DFT results

Formula; Symmetry; Theory; Shear modulus of elasticity [GPa]; Young's modulus (Y) [GPa]; Poisson's ratio ν; Theoretical density [g/cm³]; Bulk modulus under hydrostatic loading [GPa]; Universal anisotropy
WPt6Au; P4/mmm; r²SCAN; 78.3; 213; 0.36; 20.7; 259; 0.31